compound, system, functional, remark, ΔBE(O 1s) relative to the O mean in the defect-free film [eV]
reduced-density amorphous InGaZnO4 (ρ = 4.75 g cm⁻³), "O atom (neighbours Ga at 1.99 Å (which has 5 O), In at 2.01 Å (4 O), Zn at 2.02 Å (4 O); 2.78 Å from the defect) at interstitial H (charge -1; as H on metal; nearest metals Zn at 1.6 Å, In at 2.5 Å, Zn at 2.7 Å, Zn at 3.0 Å and In at 3.1 Å)", r2SCAN ΔSCF, "not checked against measurements; a learned potential made the glass; usually not the lowest form at this charge; includes a lasting rearrangement of the glass; without the cell's charged background, about 0.2 eV higher per unit of positive charge", -1.04